According to r²SCAN, Y6Ag2N [No. 14] has a bare plasma frequency ω_pl of 1.76 eV, an rms Fermi velocity ⟨v_F²⟩^(1/2) of 2.02 ×10⁵ m/s, a product of resistivity and mean free path of 34.2 ×10⁻¹⁶ Ω m², a minimum plasma frequency of 1.42 eV, a maximum plasma frequency of 1.95 eV and a ρ × λ (best axis) of 26.7 ×10⁻¹⁶ Ω m². According to r²SCAN, Fe3Ir [No. 166] has a N(E_F) with SOC of 0.41 per eV per atom and a cohesive energy E_c including the spin-orbit interaction of 5.16 eV atom⁻¹. According to r²SCAN, ScAl(BO3)2 [R-3] has a m_e* of 3.90 mₑ. According to r²SCAN+rVV10, Cs2MnP2Se6 [No. 14] has a pressure coefficient of the band gap dE_g/dP of -60.7 meV/GPa, a calculated band gap volume deformation potential of 1.12 eV, a calculated rate of change of the minimum vertical gap with the natural logarithm of volume of 1.08 eV, a logarithmic derivative of the magnetic moment with respect to volume of 0.03 and a bulk modulus −V(∂P/∂V) of 18.4 GPa.